DFT results

According to r2SCAN+rVV10 with HSE06 band edges, the Na(110)–rhombohedral perovskite-structured LaAlO₃(101̄4) interface has an n-type Schottky barrier of 0.59 eV.
At the r2SCAN with HSE06 band edges level, a TiH₂/Si(110) Schottky contact (remark: this method failed its lab check) shows an n-type Schottky barrier of 0.40 eV and a p-type Schottky barrier of 0.72 eV.
At the r2SCAN+rVV10 with HSE06 band edges level, P63/mmc Ti2AlN(0001) on P3121 GaAsO4(01-12) (remark: this method failed a lab check: a barrier's change between two metals on one substrate) shows an n-type Schottky barrier of 0.77 eV and a p-type Schottky barrier of 4.54 eV.
At the r2SCAN+rVV10 with HSE06 band edges level, Co(0001) on GeO2(0001) (quartz structure) shows an n-type Schottky barrier of 0.76 eV.
According to r2SCAN with HSE06 band edges, a Ca₂N/c-BN(001) Schottky contact (remark: this method failed its lab check) has an n-type Schottky barrier of 2.38 eV and a p-type Schottky barrier of 3.40 eV.
According to r2SCAN with HSE06 band edges, a TaC/Cd₂SeTe(001) Schottky contact (remark: this method failed a lab check: a barrier's change between two contacts on one III–V crystal; this method failed a lab check: a barrier's change between two nitrides or other such compounds on Si or Ge) has an n-type Schottky barrier of -0.11 eV and a p-type Schottky barrier of 1.21 eV.
At the r2SCAN with HSE06 band edges level, a PdGa/c-BN(001) Schottky contact (remark: this method failed its lab check) shows an n-type Schottky barrier of 3.75 eV and a p-type Schottky barrier of 2.03 eV.
At the r2SCAN+rVV10 with HSE06 band edges level, a tetragonal Zr₉S₂(001)/orthorhombic ZrO₂(100) stack (remark: this method failed a lab check: a barrier's change between two metals on one substrate) shows an n-type Schottky barrier of 1.29 eV and a p-type Schottky barrier of 4.21 eV.